Calculated properties

Formula & Space group & System & Theory & Remark & Result \\
\hline
gaseous ZnMe(NHMe) & - & - & PBE0-D3(BJ) & - & dipole moment 0.23 D; ε$_{HOMO}$ -5.90 eV; calculated HOMO/LUMO gap, ΔE$_H$-L 5.51 eV; ZPVE 232.3 kJ mol⁻¹; standard molar entropy S°_m(298 K) 358 J/(mol K); harmonic frequency of the strongest IR band 2982 cm⁻¹ \\
amorphous In-Ga-Zn oxide (In:Ga:Zn = 4:2:3) & - & O atom (neighbours Zn at 2.04 Å (which has 3 O), Zn at 2.08 Å (4 O), In at 2.19 Å (6 O), In at 2.22 Å (6 O); 2.57 Å from the defect) at an O vacancy holding one H (charge -1; as H on metal; the missing O was bonded to 2 In and 2 Zn; nearest metals Zn at 1.8 Å, Zn at 1.9 Å, In at 2.1 Å, In at 2.5 Å and Zn at 3.6 Å) & LAK on r2SCAN geometries & such values missed their lab check; a learned potential made the glass; it may ionize in a larger cell; metals trap two of the electrons, and in HSE06 such forms are almost never as stable as charge +1; the sign means little, as η is near 1 & ¹⁷O quadrupole coupling constant (C_Q) 1.78 MHz; EFG tensor asymmetry 0.99 \\
NiAl & Pm-3m & ruthenium replacing aluminum & PBEsol + defect scattering theory & not checked against measurements & Δρ$_0$/c in the dilute limit 13.1 μΩ cm per at.% \\
a Si dangling bond (backed by three Si) near the interface of Si2N2O on Si(001) & - & 1.0 Å into the Si from interface 2, total charge 0, reaction: Si-H → bare Si + H on a nearby anion & r²SCAN & one path at one site in one model; the same calculation in HSE06 missed its lab check & forward energy barrier 2.68 eV; energy of the transition state relative to the final state 1.33 eV; reaction energy 1.34 eV \\
gas-phase reaction Ru(EtCp)Me(CO)2 + H2 → Ru(EtCp)H(CO)2 + CH4 & - & - & r2SCAN-D4//PBE0-D3(BJ) & not checked against measurements; oxidative addition wasn't searched & one-step barrier height in enthalpy at 298 K with respect to the free reactants 180.4 kJ mol⁻¹ \\
zircon-type HfSiO$_4$ & - & fluorine interstitial & r2SCAN with HSE06 band edges + a polaron self-interaction correction & a lower state may be missing; a charge may not be stable & ZPL energy for electron capture by the 0 charge state 4.90 eV; Franck–Condon shift for electron capture at charge 0 1.98 eV; mean phonon energy ħω for electron capture at q = 0 74 meV; Huang–Rhys factor S (lower bound, electron capture, q = 0) 26.8; classical ΔE$_b$ for nonradiative electron capture at charge 0 1.08 eV; luminescence band width at 300 K for capture of an electron by the defect with charge 0 0.95 eV \\
zincblende Si$_{0.5}$Ge$_{0.5}$ & F-43m & rhenium replacing silicon, ordered alloy, total magnetic moment 1 μB for q = 0 and 0 μB for q = -1 & r2SCAN + one-dimensional multiphonon theory with HSE06 coupling & other routes probably dominate; such values missed their lab check badly, and real capture can be far faster & electron capture cross section by direct multiphonon emission at 300 K for the defect in charge state 0 1.4e-24 cm² \\
a-In–Ga–Zn–O with cation ratio In:Ga:Zn = 2:1:2 & - & O atom (bonded to 1 In and 2 Zn; 3.54 Å from the defect) at an O vacancy holding two H (charge +2; as one H on metal and a hydroxyl; the missing O was bonded to 2 In and 2 Zn; nearest metals In at 2.2 Å, In at 2.6 Å, Zn at 2.7 Å, Zn at 3.0 Å and In at 3.8 Å) & HSE06 on r2SCAN geometries & such values missed their lab check; a learned potential made the glass; the structure isn't a minimum in HSE06 & ¹⁷O quadrupole coupling constant (C_Q) 4.68 MHz \\